compound; symmetry; system; method; remark; result
the reaction Si2H6* + I* → SiH3SiH2* + HI* on Si-terminated tetragonal MoSi2(112); -; -; optB88-vdW//rev-vdW-DF2; the same calculation in rev-vdW-DF2 missed its lab check; ΔE‡ from the separately adsorbed reactants 1.16 eV
pre-reactive complex of the abstraction RhCl(PF3)2 + CH3 → Rh(PF3)2 + CH3Cl in the gas phase; -; S = 1/2; r²SCAN-D4//ωB97X-D3(BJ); not checked against measurements; relative enthalpy ΔH at 298 K (isolated reactants taken as zero) -94.2 kJ mol⁻¹
H/Si(100)-(2×1) (1 ML, one H per dimer atom); -; Hf atom (bonded to 4 Cl and H) of intact adsorbed HfCl4, surface coverage 0.85 nm⁻²; HSE06 ΔSCF on r²SCAN+rVV10 geometries; "its lab check passed, but had no case like this; its calibration, in a metal, may not carry over; less sure, as electrons probably drifted into a level that the hole pulls down; less sure for a transition metal in a compound"; Hf 4f7/2 core ionization energy (relative to the vacuum level of the surface with no adsorbate, calibrated using one experimental peak) 22.47 eV
a shorted capacitor of polar (Pca21) HfO2 (001) between N-ended TaN(111) electrodes; -; 8 cation planes thick, rock-salt TaN strained to fit the film, abrupt single-domain model, polarization counted from cubic fluorite, at the interface that the polarization points away from; r²SCAN+rVV10; "not checked against measurements; an electrode reconstructed"; "areal density of O(film)–Ta(electrode) contacts 7.6 per nm²; d_min(O_film–Ta_electrode) 2.04 Å; average length of interfacial contacts between O atoms of the film and Ta atoms of the electrode 2.05 Å; areal density of Hf(film)–Ta(electrode) contacts 11.5 per nm²; d_min(Hf_film–Ta_electrode) 3.16 Å; average length of interfacial contacts between Hf atoms of the film and Ta atoms of the electrode 3.73 Å"
phenol adsorbed on Ir(111), with a quarter layer of O in fcc hollows (2×2); -; not dissociated, surface concentration 0.98E14 cm-2; rev-vdW-DF2; a bond of the surface opens; shortest bond length between an C atom of the adsorbate and an O atom of the surface 1.39 Å
Ta; Im-3m; free-standing [111] nanowire (d = 0.57 nm), 4 atoms per unit cell; PBEsol on rescaled r²SCAN geometries; "this method missed its lab check on elements' work functions; partly reconstructed from the ideal cut"; work function Φ 3.94 eV
free-standing (100)-cut membrane of rutile-structured TiO2 (P42/mnm) comprising 10 cationic layers; -; adsorbate-free; r²SCAN+rVV10; not checked against measurements; "interlayer spacing between cation layers 1 and 2 (numbered from the surface with the higher vacuum level) 2.240 Å; interlayer spacing between cation layers 2 and 3 (numbered from the surface with the higher vacuum level) 2.333 Å; interlayer spacing between cation layers 3 and 4 (numbered from the surface with the higher vacuum level) 2.275 Å; interlayer spacing between cation layers 4 and 5 (numbered from the surface with the higher vacuum level) 2.308 Å; interlayer spacing between cation layers 5 and 6 (numbered from the surface with the higher vacuum level) 2.280 Å; interlayer spacing between cation layers 6 and 7 (numbered from the surface with the higher vacuum level) 2.308 Å"
N dopant at the O site of amorphous In-Ga-O with cation ratio In:Ga = 3:1; -; O site with d(O–Ga) = 1.97 Å and d(O–In) = 2.12, 2.19, 2.32 Å in the defect-free cell, ε_F at CBM, μ = ½E(N2) and ½E(O2); HSE06; "a learned potential made the glass; not checked against measurements, and a related check on crystals missed; a single hole may be bound too weakly; one site in one model"; energy required to form the defect in charge state 0 4.92 eV